Calculated properties

- Ti4Si3Ge in Fmmm, neutral Ti vacancy (site 1 of 2), 32-atom cell: DFT (PBE) density of states within about 0.4 eV of the Fermi level 0.682 states/eV per atom
- trigonal TaW3Se4Te4 in P3m1, No. 156: optB88-vdW density of states within about 0.4 eV of the Fermi level 0.221 states/eV per atom
- Hf2TiVO8 in P-1: DFT (PBEsol) (remark: doubtful) density of states within about 0.4 eV of the Fermi level 0.277 states/eV per atom, spin polarisation near the Fermi level 95.97 %
- Fe2W Laves phase: DFT (PBEsol) (remark: doubtful) density of states within about 0.4 eV of the Fermi level 1.177 states/eV per atom, spin polarisation near the Fermi level 6.09 %, largest spin moment on one atom 0.998 μB
- C15 YFe2: DFT (PBE) density of states within about 0.4 eV of the Fermi level 0.975 states/eV per atom, spin polarisation near the Fermi level -23.74 %, largest spin moment on one atom 1.930 μB [observed: ordered moment 1.77 μB (MgCu2 type, for Fe)]
- SrCu2As2 in P-3m1, S substituting for As, 25% S: DFT-LDA density of states within about 0.4 eV of the Fermi level 0.490 states/eV per atom
- Li15Si4 in I-43d: DFT (PBEsol) (remark: doubtful) density of states within about 0.4 eV of the Fermi level 0.246 states/eV per atom
- tetragonal ThGeTe in I4/mmm, No. 139, Cl(Te) center, substitution level 1/10: r2SCAN meta-GGA (remark: doubtful) density of states within about 0.4 eV of the Fermi level 0.232 states/eV per atom